[r2SCAN meta-GGA] orthorhombic LaAuGa2 (Cmcm, #63): lightness (L*) = 81, color coordinate a* = -1, CIELAB b* (+ yellow, − blue) = 1, C* value in CIELAB color space = 1